Simulation summary

MoMn2Ge5 (P-4n2) by DFT (r2SCAN) => magnetic moment per atom 0.2 μ_B/atom
NaLuTiO4 (P4/nmm) by hybrid DFT (HSE06) => magnetic moment per atom 0.0 μ_B/atom
Cu$_2$CrO$_5$ (#15) by DFT (r2SCAN) => magnetic moment per atom 0.0 μ_B/atom
Tl$_2$PtI$_6$ (#14) by r2SCAN+rVV10 => magnetic moment per atom 0.0 μ_B/atom